Calculations on N on O's site next to a vacancy of Y in cubic Y2O3 (Ia-3) (charge 0, spin 1, on the Y site with 6 O at a mean 2.28 Å, about C1 symmetry, nucleus: Y with 5 O at 2.18 to 2.31 Å and 1 N at 2.75 Å, 2.75 Å from the atom with the most spin) with r²SCAN on HSE06 geometries (remark: the isotropic part lacks core polarization) yield a ⁸⁹Y Fermi contact coupling a$_{iso}$ of -5.24 MHz and an anisotropic ⁸⁹Y hyperfine parameter b (A∥ = a + 2b) of -1.14 MHz.
With DFT-PBEsol, we obtain for diffusion of interstitial indium in tetragonal HfSiO$_{4}$ (hafnium orthosilicate) (No. 141) (path: the lowest for long-range travel along one line, charge +1) (remark: a rival form or path lies close; not checked against measurements) an activation volume for migration (positive when the barrier increases with pressure) of -0.3 Å³, a rate of change of the diffusion barrier with equibiaxial tensile strain in the (001) plane of 15 meV/% and a strain sensitivity of the diffusion (migration) barrier, ∂E$_{m}$/∂ε, uniaxial stress along [100], tension positive of 7 meV/%.
With r²SCAN+rVV10//rev-vdW-DF2, we obtain for IrF$_{6}$ on Al/Ir-terminated IrAl(110) in the presence of preadsorbed iridium (15.6 × 10¹⁴ atoms/cm²) (supercell area of 1.02 nm²) (remark: the same calculation in rev-vdW-DF2 missed its lab check on clean surfaces) an energy of adsorption (negative = exothermic) of -2.81 eV.
With rev-vdW-DF2, we obtain for a layer of adsorbed C$_{2}$H$_{5}$ on the Al/Cu-terminated (001) facet of η2-CuAl (lattice axes ordered b < c < a) (supercell area of 1.23 nm²) a work function of the adsorbate-covered surface at 0.8 per nm² of 4.14 eV, a mean atoms-in-molecules (Bader) net charge per adsorbate at 0.8 per square nanometre of -0.72 e, a work function of the adsorbate-covered surface at 2.4 per nm² of 4.31 eV, a mean atoms-in-molecules (Bader) net charge per adsorbate at 2.4 per square nanometre of -0.71 e, a work function of the adsorbate-covered surface at 3.2 per nm² of 4.39 eV and a mean atoms-in-molecules (Bader) net charge per adsorbate at 3.2 per square nanometre of -0.70 e.